Computed values

r2SCAN gives TiTaN$_{2}$ (R3m, #160) a volume of 10 Å3/atom.

r2SCAN predicts that a (20$\bar{1}$)-oriented surface of LiMoO$_{2}$ (P$\bar{1}$, #2) has a surface energy of 1.6 J/m2.

RPBE gives a (112)-oriented surface of NiCu$_{5}$Ge$_{2}$ (P4/mmm, #123) (remark: on (112), next to Cu and Ni) a RPBE dissociative adsorption energy of H$_{2}$ (adjacent fragments) of -0.42 eV.

r²SCAN+rVV10 gives NaSbO$_{2}$(OH)$_{2}$ (P$\bar{1}$, #2) a crystal density of 4.00 g/cc and an E$_{coh}$ per atom of 4.02 eV atom⁻¹.

derived from the study of a defect (r²SCAN, against HSE06's band edges), and from the study of self-trapping (r²SCAN, with the carrier's self-interaction removed) gives BaSi2O5 (Pnma) a reaction energy for replacement of a hole by a proton of -1.16 eV.

LDA gives a H$_\text{i}$ center in Ni$_{4}$GaSi$_{7}$ (P$\bar{4}$3m, #215) a H binding energy (one added atom) of -1.26 eV, a ΔV on adding one H atom of 4.8 Å3 and a Δμ$_{tot}$ of the cell upon incorporation of a single H atom of 0.00 Bohr magnetons.

r2SCAN gives U$_{3}$Ni$_{3}$Bi$_{4}$ (I$\bar{4}$3d, #220) a largest atom-resolved magnetic moment of 2.19 Bohr magnetons and a J$_{s}$ of 0.00 T.

HSE06 predicts that ordered TaGa$_{2.5}$Al$_{0.5}$ (P$\bar{4}$m2, #115) has a calculated bandgap of 0.0 eV.

PBEsol gives CsCuSiTe$_{2}$S (C222$_{1}$, #20) an E$_{f}$ of -0.5 eV atom⁻¹.

the study of a defect (r²SCAN+rVV10, against HSE06's band edges) predicts that a H$_\text{i}$ center in BS (R$\bar{3}$m, #166) has a defect formation energy (DFE) with E$_{F}$ at the center of the band gap, under defect-favoring growth conditions of 2.92 eV.

HSE06 predicts that Ca4Ta2O9 (P3c1) has a calculated minimum direct band gap of 5.79 eV.

r²SCAN+rVV10 predicts that the (111) surface of Hg4Be3SnTe8 (P-4) has a surface energy of 0.2 J/m2.

PBEsol gives YIr3B (Cm) a crystal density of 15.09 g/cc, an energy relative to the most stable decomposition products of 27 meV per atom and a D(E$_{F}$) of 0.49 per eV per atom.

r2SCAN predicts that a (312)-oriented surface of Ba$_{2}$Cd$_{3}$O$_{5}$ (C2/m, #12) has a surface energy of 0.8 J/m2.

HSE06 gives Tl$_{8}$Al$_{4}$Si$_{2}$Te$_{3}$Se$_{11}$ (P1, #1) a calculated minimum direct band gap of 1.32 eV and a calculated E$_{gap}$ with SO coupling of 1.08 eV.

r2SCAN predicts that MnCo$_{2}$Sn$_{3}$ (Cmmm, #65) has a calculated bandgap of 0.0 eV.